Calculated properties

Task: estimate the SevenNet-0 (machine-learned potential) result for trigonal barium silicide (space group P-3m1, trigonal) (+1.5% biaxial strain in the (10-10) plane).
Answer: energy relative to the unstrained structure 0.996 meV/atom and avg. in-plane stress (+ = tension) 0.429 GPa

Task: estimate the PET-OMat-S (machine-learned potential) result for RhCoW2 (space group Pmm2, orthorhombic).
Answer: Hill-averaged shear modulus GH 100.8 GPa, polycrystalline Young's modulus (Hill) 268.5 GPa, Voigt-Reuss-Hill Poisson ratio ν_VRH 0.332, polycrystalline longitudinal sound velocity 5.078 km s⁻¹, polycrystalline transverse sound velocity 2.545 km s⁻¹ and θD^el 351.6 K